α-quartz SiO2 in P3221 by LDA -> energy relative to the C2221 phase -40.91 meV per atom